Computed values

| crystal | symmetry | theory | result |
|---|---|---|---|
| CrBiO4 | P2_1/c, #14 | r2SCAN+U+rVV10 | me* (2° from [100]) 4.3 m_0; effective mass of electrons along the crystallographic b axis 6.6 m_0; effective mass of electrons at an angle of 2° to the normal of the ab plane 13 m_0 |
| BiLi2SbTe4 | P2/m, #10 | r2SCAN shifted to the HSE06 gap + SOC | nb(589 nm) 5.30; principal index of refraction at λ = 589 nm with vibration direction 9° from c 5.42; index of refraction at 589 nm approximately perpendicular to the bc-plane 5.79 |
| Mg2Pt3Cu | Cmmm | r²SCAN | interband contribution to ε2 at 0.5 eV 42; interband contribution to ε2 at 0.75 eV 34; interband contribution to ε2 at 1 eV 29; interband contribution to ε2 at 1.25 eV 21; interband contribution to ε2 at 1.5 eV 17; interband contribution to ε2 at 2 eV 16 |
| La5Sb4S | I4/m, #87 | r2SCAN+rVV10 | real part of the dielectric function at 633 nm 8.7; optical dielectric constant (imaginary part, 633 nm) 8.3 |
| ScPd5In4 | P4/mmm | r²SCAN | mean atomic volume 17.5 A^3/atom |
| C14H18Br2HgN2 | P-1, #2 | HSE06 | theoretical Eg 4.61 eV |
| C5H6MnN2O6 | P2_1/c, #14 | r2SCAN+U+rVV10 shifted to the HSE06 gap | n(0) 1.71; electronic dielectric constant 2.92; 589 nm refractive index 1.74; double refraction at long wavelengths 0.293; optical anisotropy Δn (589 nm) 0.324; Abbe number (νd) 30 |
| In3RuSc2 | P6_3/mmc, #194 | r²SCAN | abs(CQ) for Ru 19.1 MHz; highest nuclear quadrupole resonance frequency of ruthenium 5.72 MHz; EFG tensor eigenvalue Vzz for In -14.7 ×10²¹ V/m²; η of the EFG at In 0.31; abs(CQ) for In 275 MHz; highest nuclear quadrupole resonance frequency of indium 45.4 MHz |
| AlPd8Ta2 | Immm, #71 | r²SCAN | CIELAB lightness L* 80; a* 1; color parameter b* -1; C* (CIELAB color) 2 |
| Zn5CuNi2 | I4/mmm, #139 | r²SCAN | reflectance dip wavelength 610 nm; reflectivity at the dip wavelength 38 % |
| Hf2MnPd9 | P4/mmm | r²SCAN | Fermi-level density of states g(EF) in the presence of SOC 0.31 per eV per atom |
| La3Rh2Zn2Si4 | Immm | r²SCAN | average partial charge on lanthanum by Bader partitioning 1.47 e; average partial charge on rhodium by Bader partitioning -0.93 e; average partial charge on zinc by Bader partitioning -0.46 e; average partial charge on silicon by Bader partitioning -0.41 e |
| CuPtFe2 | Cmmm, #65 | r²SCAN | Drude plasma energy ħΩ_p 6.26 eV; r.m.s. Fermi speed 6.25 ×10⁵ m/s; resistivity–mean free path product (ρλ) 9.34 ×10⁻¹⁶ Ω m²; minimum plasma energy ħω_p 6.16 eV; ωp,max 6.36 eV; ρ0λ along the best axis 8.39 ×10⁻¹⁶ Ω m² |
| GaBa3N3 | P6_3/m, #176 | r²SCAN | average partial charge on barium by Bader partitioning 1.34 e; average partial charge on gallium by Bader partitioning 1.12 e; average partial charge on nitrogen by Bader partitioning -1.71 e |
| AgFrS | Cmcm, #63 | r2SCAN+rVV10 shifted to the HSE06 gap | n(0) 2.09; electronic dielectric constant 4.39; 589 nm refractive index 2.19; double refraction at long wavelengths 0.207; optical anisotropy Δn (589 nm) 0.248; Abbe number (νd) 14 |
| SnPt2Se3 | P-3m1, #164 | r²SCAN | Pt 5d contribution to N(EF) in states per eV per Pt atom 0.41; Sn 5s contribution to N(EF) in states per eV per Sn atom 0.038; Sn 5p contribution to N(EF) in states per eV per Sn atom 0.83; Se 4p contribution to N(EF) in states per eV per Se atom 0.31 |
| LiFe3Cl8 | C2/m | r2SCAN+U+rVV10 | hole effective mass along the a axis 2.7 m_0; hole eff. mass (b direction) 7.8 m_0 |
| Al2Au4ScY | R-3m, #166 | r²SCAN | nearest-neighbour bond length d(Sc–Au) 2.74 Å; nearest-neighbour bond length d(Au–Al) 2.76 Å; nearest-neighbour bond length d(Y–Au) 2.99 Å |
| Ta5Ga2As | Fmmm | r²SCAN | interband contribution to ε2 at 0.5 eV 65; interband contribution to ε2 at 0.75 eV 44; interband contribution to ε2 at 1 eV 33; interband contribution to ε2 at 1.25 eV 27; interband contribution to ε2 at 1.5 eV 28; interband contribution to ε2 at 2 eV 23 |
| PdRh2Ta | P4/mmm, #123 | r²SCAN | single-crystal elastic constant C11 390 GPa; single-crystal elastic constant C12 197 GPa; single-crystal elastic constant C13 208 GPa; single-crystal elastic constant C33 393 GPa; single-crystal elastic constant C44 162 GPa; single-crystal elastic constant C66 153 GPa |
| Fe3ScGe2 | P6/mmm, #191 | r²SCAN | real part of the dielectric function at 633 nm -0.84; optical dielectric constant (imaginary part, 633 nm) 24 |
| Na8P8O24·6H2O | P-1, #2 | r2SCAN shifted to the HSE06 gap | n(0) 1.47; electronic dielectric constant 2.17; 589 nm refractive index 1.48; double refraction at long wavelengths 0.026; optical anisotropy Δn (589 nm) 0.027; Abbe number (νd) 81 |
| Cu2Pt6Rh | P4_2/mnm, #136 | r²SCAN | Drude plasma energy ħΩ_p 3.05 eV; r.m.s. Fermi speed 2.18 ×10⁵ m/s; resistivity–mean free path product (ρλ) 13.3 ×10⁻¹⁶ Ω m²; minimum plasma energy ħω_p 2.91 eV; ωp,max 3.12 eV; ρ0λ along the best axis 13.0 ×10⁻¹⁶ Ω m² |
| FeSi2 | C2/m, #12 | r²SCAN | Fe 3d contribution to N(EF) in states per eV per Fe atom 0.68; Si 3p contribution to N(EF) in states per eV per Si atom 0.095 |